Simulation summary

[PBEsol] YRu2CP [C2/c]: average DOS within approximately ±0.4 eV of the Fermi level = 0.358 states/eV per atom